According to r2SCAN+U, Ba₂CrO₆Ru (No. 166) has a net magnetic moment of 0.00 μB per atom. According to rev-vdW-DF2, BSF (P-3m1) has a net magnetic moment of 0.00 μB per atom. At the r2SCAN level, FeO₆Sc₃ (No. 38) shows a net magnetic moment of 0.00 μB per atom. At the r2SCAN level, ScWB4 (Pmmm) shows a net magnetic moment of 0.00 μB per atom. According to r2SCAN, BBeNb (No. 51) has a net magnetic moment of 0.00 μB per atom. At the PBE level, rock salt cesium fluoride (No. 225) shows a net magnetic moment of 0.00 μB per atom. According to r2SCAN+rVV10, K₄S₈SbSc₃ (No. 12) has a net magnetic moment of 0.00 μB per atom. At the r2SCAN level, pyrochlore-type O₃PbTc shows a net magnetic moment of 0.50 μB per atom.